r2SCAN run on zinc-blende indium(III) phosphide [#216], N at the P position neighboring Be at the In position, charge +2, Cs symmetry, atom: the defect's N, with 1 Be and 1 P as neighbours finished: largest eigenvalue of the on-site force-constant matrix (all other atoms held fixed) = 41.5 eV/Å², second-largest eigenvalue of the single-atom Hessian (all other atoms frozen) = 7.25 eV/Å², on-site force constant along the softest direction (all other atoms fixed) = 3.08 eV/Å²
r2SCAN run on monoclinic zirconium dioxide [#14], Y at the Zr position neighboring N at the O position, charge +4, at a 3-fold site of O, C1 symmetry, atom: the defect's N, with 2 O, 2 Zr and 1 Y as neighbours (remark: the structure may be metastable in r2SCAN) finished: largest eigenvalue of the on-site force-constant matrix (all other atoms held fixed) = 57.6 eV/Å², second-largest eigenvalue of the single-atom Hessian (all other atoms frozen) = 50.5 eV/Å², on-site force constant along the softest direction (all other atoms fixed) = 10.3 eV/Å²